CHCCHCCCHCHO_ads on ruthenium (10-11) by rev-vdW-DF2 (remark: this method missed its lab check) => adsorption energy E_ads (negative = bound) -7.68 eV, reaction energy to form it from the gases CH4, H2O and H2 6.06 eV
hexagonal Zr (zirconium) (#194), H interstitial (H_i), global minimum before adding zero-point vibrational energy, hydrogen 4-coordinated by zirconium by r2SCAN => nearest H–Zr separation 2.01 Å, distance from H to the nearest ideal Zr lattice site 1.97 Å